When a (110) slab of ZnGa$_{2}$SiAs$_{4}$ [I$\bar{4}$2m] (top layer ZnSiAs$_{2}$, then Ga$_{2}$As$_{2}$, from the bulk band edges) is calculated with HSE06, the E$_{vac}$ − E$_{VBM}$ is 5.43 eV.
We ran r²SCAN on a (201) slab of Mn$_{2}$FeB$_{2}$ (manganese iron boride) [P4/mbm] (top layer B, then Mn) and found that its directionally averaged tensile surface stress is 1.8 N/m.
When a (001) slab of strontium digermanide [Pnma] (top layer Sr, then 2 Ge, from the bulk band edges) is calculated with HSE06, the E$_{vac}$ − E$_{CBM}$ is 2.39 eV.
We ran r²SCAN on a (0001) slab of HfSe (hafnium selenide) [P$\bar{6}$m2] (top layer a half-occupied layer of Se, then Hf) and found that its directionally averaged tensile surface stress is 2.6 N/m.
When a (10$\bar{1}$1) slab of CoNi$_{4}$ intermetallic [R$\bar{3}$m] (top layer a half-occupied layer of Co, then Ni) is calculated with r²SCAN, the γ$_{surf}$ is 2.58 J m⁻².
We ran r2SCAN with HSE06 band edges on a B-on-Si substitution (BSi) in Ag$_{6}$SiO$_{4}$(SeO$_{4}$) [I4$_{1}$/amd] (remark: further charges may be stable) and found that its number of unpaired electrons in the 0 charge state is 1.
When a Sb-on-Ge substitution (SbGe) in Ag$_{2}$CdGeTe$_{3}$Se [Cm] (in the growth limit that most favours this defect) is calculated with r2SCAN+rVV10 with HSE06 band edges, the formation energy E$_{f}$ of the defect with charge +1 for a Fermi level at the top of the valence band is 0.72 eV, the formation energy E$_{f}$ of the defect with charge 0 for a Fermi level at the top of the valence band is 1.10 eV and the formation energy E$_{f}$ of the defect with charge -1 for a Fermi level at the top of the valence band is 1.74 eV.
When the vacancy-Si pair (VGe–SiGe) in rutile germanium(IV) oxide is calculated with HSE06 (remark: Si_Ge–v_Ge(+2) can rearrange into a lower defect; the host may rearrange around Si_Ge–v_Ge(0); Si_Ge–v_Ge can rearrange into a lower defect), the (2+/0) defect level above the top of the valence band is 0.11 eV and the (2+/0) defect level below the bottom of the conduction band is 3.63 eV.
When the (101) surface of Ba2PdO2F2 [I4/mmm] (ending in half a plane of PdO over F) is calculated with r²SCAN, the perpendicular relaxation of the outermost palladium atoms away from the slab's central plane is -0.26 Å and the perpendicular relaxation of the outermost oxygen atoms away from the slab's central plane is -0.02 Å.
When the (102) surface of Hf2MnCo [P4/mmm] (ending in Hf2MnCo over Hf2MnCo) is calculated with r²SCAN, the γ$_{surf}$ is 1.92 J m⁻².
When the F-Cl pair (FO–ClO) in beta-gallium sesquioxide [C2/m] is calculated with r²SCAN, the ΔE relative to the closest pair (lowest found, q = +2, d = 3.92 Å) is 0.09 eV.
We ran r²SCAN on a random alloy of Ho$_{0.25}$Gd$_{0.75}$TaO$_{4}$ [P2/c] and found that its formation energy from the elements is -3.53 eV per atom.
We ran r2SCAN with HSE06 band edges on a Ti-site vacancy (VTi) in Y$_{4}$Ti$_{3}$GeO$_{14}$ [R$\bar{3}$m] and found that its (+/0) defect level above the top of the valence band is 1.67 eV, its donor ionization energy (+/0) is 2.82 eV, its (0/4−) defect level above the top of the valence band is 1.73 eV and its (0/4−) defect level below the bottom of the conduction band is 2.76 eV.
When Cu on Zr's site in ZrO2 [P42/nmc] (in the growth that favours it most) is calculated with r2SCAN with HSE06 band edges (remark: further charges may be stable), the formation energy with the Fermi level at midgap is 1.27 eV.
We ran r2SCAN+rVV10 on a (001) slab of MgHg$_{2}$Cd$_{2}$Te$_{5}$ (magnesium mercury cadmium telluride) [I$\bar{4}$m2] (top layer a half-occupied layer of Hg, then Te and Cd, from the bulk band edges) and found that its E$_{vac}$ − E$_{CBM}$ is 4.51 eV.
When a (110) slab of Cs$_{2}$GeSe$_{4}$ [C2/m] (top layer Cs, then Se) is calculated with r2SCAN+rVV10, the perpendicular relaxation of the outermost cesium atoms away from the slab's central plane is -0.25 Å.
We ran DD-RSH-CAM on a Li-on-Zn substitution (LiZn) in Zn$_{5}$SeS$_{4}$ [I$\bar{4}$m2] (on the 4e position, fractional coordinates 0, 0, 0.4) (remark: further charges may be stable) and found that its (+/−) defect level above the top of the valence band is 0.46 eV and its (+/−) defect level below the bottom of the conduction band is 3.25 eV.
When a (001) slab of Mg$_{2}$Sn$_{2}$As$_{3}$P [C2] (top layer a half-occupied layer of As, then Mg, from the bulk band edges) is calculated with r2SCAN+rVV10, the E$_{vac}$ − E$_{VBM}$ is 4.83 eV.
We ran CCSD(T) embedded in RPA+ on $\mathrm{Ni_{i}}$ migration in carbon (diamond-cubic, net charge 0) and found that its migration energy barrier for 3D percolation is 0.25 eV.
When the (110) surface of Ca6Al7O16 [I-43d] (ending in O over Ca2Al and, on the other side, ending in O over CaAlO) is calculated with r²SCAN, the averaged surface energy E$_{surf}$ is 1.24 J m⁻² and the average of the principal surface stresses (mean of both faces, tension positive) is 0.6 N/m.
We ran r²SCAN on Ba$_{2}$Bi$_{2}$O$_{5}$ (barium bismuth oxide) [P2$_{1}$/c] and found that its formation energy from the elements is -2.09 eV per atom.
We ran r2SCAN with HSE06 band edges on Mg on Si's site in high-temperature clinoenstatite (MgSiO3) [C2/c] and found that its number of unpaired electrons in the +1 charge state is 1, its number of unpaired electrons in the 0 charge state is 0.00, its number of unpaired electrons in the -1 charge state is 1 and its number of unpaired electrons in the -2 charge state is 0.00.
We ran r²SCAN on the (210) surface of AuSn [Pnma] (ending in AuSn over AuSn) and found that its γ$_{surf}$ is 0.44 J m⁻².
We ran r2SCAN+rVV10 with HSE06 band edges on an O-on-As substitution (OAs) in CaAl2Si2-type BaMg$_{2}$As$_{2}$ [P$\bar{3}$m1] (in the growth limit that most favours this defect) and found that its formation energy with the Fermi level at midgap is 1.88 eV.